Computed values

With rev-vdW-DF2, we obtain for the band of the torsion of OH bonded to Hf (the higher in wavenumber of 2 such; one mode per cell) at the reacting site before the step O-HfCl(OH)2* + H2O → O-Hf(OH)3* + HCl (earlier: HfCl4 binds at O-H and loses Cl as HCl, then H2O replaces the grafted group's Cl with OH, releasing HCl (twice)) on α-cristobalite SiO2(101) with 4.9 single silanols per nm² (1.6 nm² cell) (remark: not checked against measurements; less sure, as it couples to atoms that were held) an IR band intensity per simulation cell (electric field along the surface normal) of 11 km/mol.